First-principles data

We ran PBEsol+DMFT on CoPt2Cu2 [#164] (+2.4% uniaxial strain along [0001], other dimensions held) and found that its largest lasting moment of a d shell in the paramagnet is 1.805 μB and its largest instantaneous moment of a d shell is 1.952 μB.
We ran PBEsol+DMFT on Zr2IrRu3 [#166] and found that its largest lasting moment of a d shell in the paramagnet is 0.180 μB, its largest instantaneous moment of a d shell is 1.564 μB and its mass enhancement of the quasiparticles is 1.158.
When CrAu2Ni [#119] (-3.6% uniaxial strain along [110]) is calculated with PBEsol+DMFT, the largest lasting moment of a d shell in the paramagnet is 4.083 μB and the largest instantaneous moment of a d shell is 4.209 μB.
We ran PBEsol+DMFT on YScFe2CGe2 [Cm] and found that its largest lasting moment of a d shell in the paramagnet is 0.208 μB, its largest instantaneous moment of a d shell is 1.732 μB and its mass enhancement of the quasiparticles is 1.217.
When B19 TiAu [Pmma] (+0.75% uniaxial strain along [010]) is calculated with PBEsol+DMFT, the largest lasting moment of a d shell in the paramagnet is 0.592 μB, the largest instantaneous moment of a d shell is 1.746 μB and the mass enhancement of the quasiparticles is 1.624.
When W3VSe8 [#187] is calculated with PBEsol+DMFT, the largest lasting moment of a d shell in the paramagnet is 0.587 μB, the largest instantaneous moment of a d shell is 1.872 μB and the mass enhancement of the quasiparticles is 1.544.
We ran PBEsol+DMFT on Sc3CoGaAl2SnGe [Ima2] and found that its largest lasting moment of a d shell in the paramagnet is 0.096 μB, its largest instantaneous moment of a d shell is 1.388 μB and its mass enhancement of the quasiparticles is 1.069.
When nickel monophosphide [#62] (on the lattice of RuP) is calculated with PBEsol+DMFT, the largest lasting moment of a d shell in the paramagnet is 0.070 μB, the largest instantaneous moment of a d shell is 1.031 μB and the mass enhancement of the quasiparticles is 1.186.
When La2Co2ZnCd [P-3m1] is calculated with PBEsol+DMFT, the largest lasting moment of a d shell in the paramagnet is 0.549 μB, the largest instantaneous moment of a d shell is 1.492 μB and the mass enhancement of the quasiparticles is 1.515.
We ran PBEsol+DMFT on Mn2Ni5Si [#55] and found that its largest lasting moment of a d shell in the paramagnet is 3.526 μB and its largest instantaneous moment of a d shell is 3.678 μB.
We ran PBEsol+DMFT on BaNiO3-type barium titanium selenide and found that its largest lasting moment of a d shell in the paramagnet is 0.054 μB, its largest instantaneous moment of a d shell is 1.468 μB and its mass enhancement of the quasiparticles is 1.053.
We ran PBEsol+DMFT on YMn3Ni2 [#191] (remark: not the ground state) and found that its largest lasting moment of a d shell in the paramagnet is 1.903 μB, its largest instantaneous moment of a d shell is 2.652 μB and its mass enhancement of the quasiparticles is 3.530.
We ran PBEsol+DMFT on ZrCoNi2Al4 [P4/mmm] (on the lattice of TiCoNi2Al4) and found that its largest lasting moment of a d shell in the paramagnet is 0.339 μB, its largest instantaneous moment of a d shell is 1.495 μB and its mass enhancement of the quasiparticles is 1.276.
We ran PBEsol+DMFT on Rh2Co3 [#139] (at 4 GPa) and found that its largest lasting moment of a d shell in the paramagnet is 0.892 μB, its largest instantaneous moment of a d shell is 1.654 μB and its mass enhancement of the quasiparticles is 2.177.
We ran PBEsol+DMFT on NbAu2Co [#123] and found that its largest lasting moment of a d shell in the paramagnet is 0.552 μB, its largest instantaneous moment of a d shell is 1.855 μB and its mass enhancement of the quasiparticles is 1.485.
We ran PBEsol+DMFT on silver iron sulfide [#194] and found that its largest lasting moment of a d shell in the paramagnet is 0.952 μB, its largest instantaneous moment of a d shell is 1.674 μB and its mass enhancement of the quasiparticles is 2.938.
We ran PBEsol+DMFT on lanthanum ferrite [#74] and found that its largest lasting moment of a d shell in the paramagnet is 4.627 μB and its largest instantaneous moment of a d shell is 4.661 μB.
When MnAu6Ag2 [#12] (-1.2% biaxial strain in the (100) plane) is calculated with PBEsol+DMFT, the largest lasting moment of a d shell in the paramagnet is 3.924 μB and the largest instantaneous moment of a d shell is 4.002 μB.
When MnPtSe4 [#12] is calculated with PBEsol+DMFT, the largest lasting moment of a d shell in the paramagnet is 3.563 μB and the largest instantaneous moment of a d shell is 3.756 μB.
When CrAu2 [#139] is calculated with PBEsol+DMFT, the largest lasting moment of a d shell in the paramagnet is 4.257 μB and the largest instantaneous moment of a d shell is 4.354 μB.
We ran PBEsol+DMFT on Lu2V2O7 [#227] (on the lattice of Lu2Zr2O7) and found that its largest lasting moment of a d shell in the paramagnet is 1.018 μB and its largest instantaneous moment of a d shell is 1.537 μB.
We ran PBEsol+DMFT on Ti2GaC MAX phase (-1.5% biaxial strain in the (11-20) plane) and found that its largest lasting moment of a d shell in the paramagnet is 0.051 μB, its largest instantaneous moment of a d shell is 1.550 μB and its mass enhancement of the quasiparticles is 1.105.
When CoPt12Pd3 [#123] is calculated with PBEsol+DMFT, the largest lasting moment of a d shell in the paramagnet is 1.816 μB and the largest instantaneous moment of a d shell is 2.019 μB.
When Fe14CoIn [Cmmm] is calculated with PBEsol+DMFT, the largest lasting moment of a d shell in the paramagnet is 1.950 μB and the largest instantaneous moment of a d shell is 2.421 μB.
When CoCu2 [#164] (+3% biaxial strain in the (0001) plane, other dimensions held) is calculated with PBEsol+DMFT, the largest lasting moment of a d shell in the paramagnet is 1.034 μB, the largest instantaneous moment of a d shell is 1.674 μB and the mass enhancement of the quasiparticles is 2.903.
When Mn2CoPd3 [#65] is calculated with PBEsol+DMFT, the largest lasting moment of a d shell in the paramagnet is 3.915 μB and the largest instantaneous moment of a d shell is 4.010 μB.
When Co3Sn4 [#166] is calculated with PBEsol+DMFT, the largest lasting moment of a d shell in the paramagnet is 0.462 μB, the largest instantaneous moment of a d shell is 1.380 μB and the mass enhancement of the quasiparticles is 1.550.
When MoSn2S2Se4 [#156] (at 3 GPa) is calculated with PBEsol+DMFT, the largest lasting moment of a d shell in the paramagnet is 0.374 μB, the largest instantaneous moment of a d shell is 1.915 μB and the mass enhancement of the quasiparticles is 1.312.
We ran PBEsol+DMFT on strontium nickelate [#186] (-0.75% biaxial strain in the (11-20) plane) and found that its largest lasting moment of a d shell in the paramagnet is 0.014 μB and its largest instantaneous moment of a d shell is 1.176 μB.
When Fe6Si [#166] (at 7.5 GPa) is calculated with PBEsol+DMFT, the largest lasting moment of a d shell in the paramagnet is 1.984 μB and the largest instantaneous moment of a d shell is 2.402 μB.
We ran PBEsol+DMFT on V2InO6 [#12] (+1.5% biaxial strain in the (001) plane) and found that its largest lasting moment of a d shell in the paramagnet is 0.453 μB, its largest instantaneous moment of a d shell is 1.494 μB and its mass enhancement of the quasiparticles is 1.723.
We ran PBEsol+DMFT on Nb2SeS [#8] and found that its largest lasting moment of a d shell in the paramagnet is 0.139 μB, its largest instantaneous moment of a d shell is 1.734 μB and its mass enhancement of the quasiparticles is 1.124.